| compound | space group | system | method | formation energy per atom [eV atom⁻¹] | lab value |
|---|---|---|---|---|---|
| MnS | P$\bar{3}$m1, No. 164 | - | r2SCAN+rVV10 | -1.05 | MnS (amorphous): formation enthalpy -213.8 kJ/mol (298.15 K, precipitated, pink) |
| Co$_{2}$RuO$_{4}$ | Imm2, No. 44 | - | r2SCAN | -1.18 | - |
| TeO$_{2}$F$_{2}$ | P2$_{1}$/c, No. 14 | - | r2SCAN+rVV10 | -1.58 | - |
| Mn$_{3}$FeSi$_{6}$ | Pcc2, No. 27 | spin-paired calculation | r2SCAN | -0.06 | - |
| CaTiC | P4/nmm | - | r2SCAN | -0.37 | - |
| Mo$_{9}$Si | P$\bar{4}$m2, No. 115 | spin-paired calculation | r2SCAN | -0.05 | - |
| RhAs4 | Ia-3d | - | r2SCAN+rVV10 | -0.07 | - |
| Ca$_{2}$YFeO$_{5}$ | P6$_{3}$/mmc, No. 194 | - | r2SCAN | -2.91 | - |
| Sc$_{2}$Si | R$\bar{3}$, No. 148 | - | r2SCAN | -0.70 | - |
| YFeAsO$_{6}$ | P4$_{2}$/mmc, No. 131 | - | r2SCAN+U+rVV10 | -1.93 | - |
| BaSr$_{5}$As$_{3}$ | Cm, No. 8 | - | r2SCAN | -1.06 | - |
| SrLa$_{3}$Ni$_{2}$N$_{4}$ | Amm2, No. 38 | - | PBEsol | -1.02 | - |
| Ti$_{2}$BC | P$\bar{3}$m1, No. 164 | - | r2SCAN | -0.94 | - |
| Y$_{2}$S$_{3}$ | R$\bar{3}$c, No. 167 | - | SCAN | -2.40 | Y2S3 (P21/m): formation enthalpy -2.446 eV/atom (298 K) |
| Ra$_{6}$Bi$_{2}$O$_{11}$ | P1, No. 1 | - | r2SCAN | -2.16 | - |
| K$_{2}$CoO$_{3}$ | Cmcm, No. 63 | - | r2SCAN | -1.45 | - |
| LiAsF$_{6}$ | R$\bar{3}$, No. 148 | - | r2SCAN+rVV10 | -2.63 | - |
| alpha-Sr2VO4 | I4/mmm | - | r2SCAN+U | -3.01 | - |
| Be$_{3}$Bi$_{2}$P$_{4}$ | P2, No. 3 | - | r2SCAN+rVV10 | -0.19 | - |
| Ca5GeP2 | I-4m2 | - | r2SCAN | -0.98 | - |
| Ti7Ru6Os3Sb4 | R3m | - | r2SCAN | -0.68 | - |
| TeSeO$_{4}$ | P2$_{1}$, No. 4 | - | r2SCAN+rVV10 | -0.93 | - |
| FeAsO3 | R-3 | - | r2SCAN+U+rVV10 | -1.49 | - |
| Co$_{3}$B$_{2}$ | Pmmn, No. 59 | - | r2SCAN | -0.20 | - |
| VCr$_{2}$CoAs$_{3}$ | P$\bar{3}$m1, No. 164 | - | r2SCAN+rVV10 | -0.28 | - |
| Ni$_{2}$C | R$\bar{3}$m, No. 166 | - | r2SCAN | 0.21 | - |
| Ti$_{7}$Mn$_{8}$Sn$_{5}$ | Cmcm, No. 63 | - | r2SCAN | -0.20 | - |
| Mn$_{2}$AlO$_{2}$F$_{3}$ | P$\bar{4}$m2, No. 115 | - | r2SCAN+U | -2.79 | - |
| AgAsSe$_{3}$ | P$\bar{1}$, No. 2 | - | r2SCAN+rVV10 | -0.07 | - |
| ScNiZn$_{3}$Bi$_{4}$ | P2$_{1}$/m, No. 11 | - | r2SCAN+rVV10 | -0.19 | - |
| V$_{2}$AuGe | P$\bar{1}$, No. 2 | - | r2SCAN | -0.28 | - |
| SrSnC | Ama2, No. 40 | - | r2SCAN | -0.51 | - |